Calculated properties

r2SCAN+rVV10 predicts that trigonal Ga2LiGe2 (#156) has a computed band gap of 0.0 eV.
r2SCAN meta-GGA gives tetragonal RhTcLi4Si2 (#115) a computed band gap of 0.0 eV.
HSE06 hybrid DFT predicts that tetragonal Cd3Te2Br2 (#115) has a computed band gap of 1.9 eV.
r2SCANh gives cubic ReLaCaH6 (#216) a computed band gap of 2.6 eV.
HSE06 hybrid DFT gives hexagonal lutetium(III) chloride (#194) a computed band gap of 4.8 eV.
r2SCAN meta-GGA predicts that orthorhombic barium yttrium oxide (#62) has a computed band gap of 3.9 eV.
HSE06 hybrid DFT gives trigonal Ni3Ti2KSb3 (#156) a computed band gap of 0.0 eV.
HSE06 hybrid DFT gives OsSbP (Pmn21) a computed band gap of 0.9 eV.
HSE06 hybrid DFT predicts that NaInSeS (R3m) has a computed band gap of 2.1 eV.
HSE06 hybrid DFT predicts that orthorhombic SnCaI4 (#25) has a computed band gap of 1.9 eV.
GGA-PBEsol predicts that rhombohedral SnNiLi (#166) has a computed band gap of 0.0 eV.
HSE06 hybrid DFT gives tetragonal thallium tetrachloroaurate (#88) a computed band gap of 2.3 eV.
r2SCAN meta-GGA predicts that trigonal NaSiO (#164) has a computed band gap of 0.0 eV.
HSE06 hybrid DFT gives marcasite-type OsAs2 a computed band gap of 1.3 eV. As measured, OsAs2 (Pnnm) has an optical gap of 0.9 eV (298 K, diffuse reflectance).
HSE06 hybrid DFT gives orthorhombic CuCsO2 (#63) a computed band gap of 3.0 eV.
HSE06 hybrid DFT gives monoclinic antimony(III) phosphate (#11) a computed band gap of 5.2 eV.
HSE06 hybrid DFT predicts that M-type lutetium tantalate (#15) has a computed band gap of 5.8 eV.
HSE06 hybrid DFT gives monoclinic CrSc2O6 (#15) a computed band gap of 2.6 eV.
r2SCAN meta-GGA predicts that tetragonal Ga2Ru2LaC (#123) has a computed band gap of 0.0 eV.
r2SCAN+rVV10 gives rhombohedral Ag2TeBr6 (#148) a computed band gap of 2.1 eV.
HSE06 hybrid DFT predicts that Na2PtH6 (Fm-3m) has a computed band gap of 4.6 eV.
r2SCAN+rVV10 predicts that monoclinic Al2SrI8 (#13) has a computed band gap of 3.5 eV.
HSE06 hybrid DFT gives rhombohedral Na2GeB2O6 (#166) a computed band gap of 4.0 eV.
GW (G0W0 from r2SCAN) predicts that TeSe2 (C2) (start: r²SCAN) has a computed band gap of 0.7 eV.